Computed values

compound; space group; functional; result
orthorhombic AlZn2Ir2NiTi3; Amm2, no. 38; DFT (r2SCAN); "occupation n_3d per Zn atom 9.9; zinc 3d band centre (filled states only, Fermi level at zero) -7.22 eV; occupation n_3p per Al atom 2.5; aluminum 3p band centre (filled states only, Fermi level at zero) -3.43 eV"
YAu8Ga2; C2/m; DFT (r2SCAN); "occupation n_4p per Ga atom 2.5; gallium 4p band centre (filled states only, Fermi level at zero) -4.20 eV"
monoclinic Y6CN2S3; C2/m, no. 12; DFT (r2SCAN); "occupation n_3p per S atom 4.7; sulfur 3p band centre (filled states only, Fermi level at zero) -4.93 eV"
hexagonal GaY3N2; P6_3/mmc, no. 194; DFT (r2SCAN); "occupation n_2p per N atom 4.1; nitrogen 2p band centre (filled states only, Fermi level at zero) -3.37 eV"
Sc2PdGa2; P4/mbm; DFT (r2SCAN); "occupation n_4p per Ga atom 2.5; gallium 4p band centre (filled states only, Fermi level at zero) -2.38 eV"
monoclinic ScK2HCl6; C2/m, no. 12; r2SCAN+rVV10; "occupation n_3p per K atom 6.0; mean energy of the filled potassium 3p states measured from the valence band edge -11.55 eV; occupation n_3d per Sc atom 1.5; occupation n_1s per H atom 0.5; mean energy of the filled hydrogen 1s states measured from the valence band edge -5.76 eV; occupation n_3p per Cl atom 5.5"
orthorhombic GaCu3Sc2; Fmmm, no. 69; DFT (r2SCAN); "occupation n_3d per Sc atom 1.9; scandium 3d band centre (filled states only, Fermi level at zero) -1.95 eV; occupation n_3d per Cu atom 9.7; copper 3d band centre (filled states only, Fermi level at zero) -3.16 eV; occupation n_4s per Ga atom 1.3; gallium 4s band centre (filled states only, Fermi level at zero) -6.63 eV"
triclinic C11H15N3O7; P-1, no. 2; r2SCAN+rVV10; "occupation n_2p per C atom 2.7; mean energy of the filled carbon 2p states measured from the valence band edge -4.77 eV; occupation n_1s per H atom 0.6; mean energy of the filled hydrogen 1s states measured from the valence band edge -5.08 eV; occupation n_2p per O atom 4.5; mean energy of the filled oxygen 2p states measured from the valence band edge -3.34 eV"
hexagonal Sn2Zr6Si; P-62m, no. 189; DFT (r2SCAN); "occupation n_4d per Zr atom 3.1; zirconium 4d band centre (filled states only, Fermi level at zero) -1.46 eV; occupation n_5s per Sn atom 1.3; tin 5s band centre (filled states only, Fermi level at zero) -7.76 eV; occupation n_5p per Sn atom 3.1; tin 5p band centre (filled states only, Fermi level at zero) -2.50 eV"
monoclinic C10H16BrCuN4Se2; C2/c, no. 15; r2SCAN+rVV10; "occupation n_2p per N atom 2.9; mean energy of the filled nitrogen 2p states measured from the valence band edge -6.93 eV; occupation n_1s per H atom 0.6; mean energy of the filled hydrogen 1s states measured from the valence band edge -6.80 eV; occupation n_3d per Cu atom 9.8; mean energy of the filled copper 3d states measured from the valence band edge -0.86 eV"
trigonal In2Zn2Pt4Ba3; P-3m1, no. 164; DFT (r2SCAN); "occupation n_5p per Ba atom 6.0; barium 5p band centre (filled states only, Fermi level at zero) -13.65 eV; occupation n_5d per Pt atom 9.4; platinum 5d band centre (filled states only, Fermi level at zero) -2.92 eV; occupation n_3d per Zn atom 10; zinc 3d band centre (filled states only, Fermi level at zero) -7.39 eV"
cubic ZnPtRhY; F-43m, no. 216; DFT (r2SCAN); "occupation n_3d per Zn atom 10; zinc 3d band centre (filled states only, Fermi level at zero) -7.33 eV"
monoclinic Sn2AgCuY2; Pm, no. 6; DFT (r2SCAN); "occupation n_4d per Y atom 2.1; yttrium 4d band centre (filled states only, Fermi level at zero) -2.43 eV; occupation n_3d per Cu atom 9.7; copper 3d band centre (filled states only, Fermi level at zero) -3.56 eV; occupation n_4d per Ag atom 9.7; silver 4d band centre (filled states only, Fermi level at zero) -5.75 eV"
orthorhombic Ag5Y6Sb; Immm, no. 71; DFT (r2SCAN); "occupation n_5p per Sb atom 3.9; antimony 5p band centre (filled states only, Fermi level at zero) -3.31 eV"
orthorhombic Al8Zn3La3; Immm, no. 71; DFT (r2SCAN); "occupation n_5d per La atom 2.6; lanthanum 5d band centre (filled states only, Fermi level at zero) -2.03 eV; occupation n_4f per La atom 0.1; lanthanum 4f band centre (filled states only, Fermi level at zero) -1.72 eV; occupation n_3d per Zn atom 9.9; zinc 3d band centre (filled states only, Fermi level at zero) -7.55 eV"
Tl2ZnCl4; P21/m; r2SCAN+rVV10; "occupation n_6s per Tl atom 2.0; mean energy of the filled thallium 6s states measured from the valence band edge -2.89 eV; occupation n_6p per Tl atom 0.7; occupation n_3d per Zn atom 10; mean energy of the filled zinc 3d states measured from the valence band edge -5.36 eV; occupation n_3p per Cl atom 5.5"
tetragonal ordered TiFeRhIn0.5Ga0.5; P-4m2, no. 115; DFT (r2SCAN); "occupation n_3d per Ti atom 2.8; titanium 3d band centre (filled states only, Fermi level at zero) -2.09 eV; occupation n_3d per Fe atom 6.8; iron 3d band centre (filled states only, Fermi level at zero) -2.32 eV; occupation n_4d per Rh atom 8.3; rhodium 4d band centre (filled states only, Fermi level at zero) -3.03 eV"
tetragonal Zn2NbZr3; P4/mmm, no. 123; DFT (r2SCAN); "occupation n_4d per Zr atom 3.3; zirconium 4d band centre (filled states only, Fermi level at zero) -1.46 eV; occupation n_4d per Nb atom 4.4; niobium 4d band centre (filled states only, Fermi level at zero) -1.26 eV; occupation n_3d per Zn atom 9.9; zinc 3d band centre (filled states only, Fermi level at zero) -7.15 eV"
rhombohedral GeNb2O6; R3, no. 146; DFT (r2SCAN); "occupation n_4s per Ge atom 1.7; mean energy of the filled germanium 4s states measured from the valence band edge -4.64 eV; occupation n_4p per Ge atom 1.1; mean energy of the filled germanium 4p states measured from the valence band edge -2.97 eV; occupation n_4d per Nb atom 2.5; mean energy of the filled niobium 4d states measured from the valence band edge -4.29 eV"
orthorhombic La2Ge9; Pmmn, no. 59; DFT (r2SCAN); "occupation n_4p per Ge atom 2.6; germanium 4p band centre (filled states only, Fermi level at zero) -3.13 eV"
orthorhombic CuYLaSi3; Fmmm, no. 69; DFT (r2SCAN); "occupation n_3d per Cu atom 9.7; copper 3d band centre (filled states only, Fermi level at zero) -3.95 eV; occupation n_3p per Si atom 3.0; silicon 3p band centre (filled states only, Fermi level at zero) -3.43 eV"
CaGa2Sb2O7; R32; DFT (r2SCAN); "occupation n_5p per Sb atom 1.6; mean energy of the filled antimony 5p states measured from the valence band edge -3.11 eV; occupation n_2p per O atom 5.0; mean energy of the filled oxygen 2p states measured from the valence band edge -2.55 eV"
rhombohedral ZnPtPdBa; R3m, no. 160; DFT (r2SCAN); "occupation n_5p per Ba atom 6.0; barium 5p band centre (filled states only, Fermi level at zero) -13.58 eV; occupation n_4d per Pd atom 9.6; palladium 4d band centre (filled states only, Fermi level at zero) -2.69 eV; occupation n_5d per Pt atom 9.4; platinum 5d band centre (filled states only, Fermi level at zero) -2.78 eV"
rhombohedral Pb4Ti6Zr; R-3m, no. 166; DFT (r2SCAN); "occupation n_4d per Zr atom 3.1; zirconium 4d band centre (filled states only, Fermi level at zero) -1.58 eV; occupation n_3d per Ti atom 2.9; titanium 3d band centre (filled states only, Fermi level at zero) -1.37 eV; occupation n_6s per Pb atom 1.5; lead 6s band centre (filled states only, Fermi level at zero) -9.39 eV"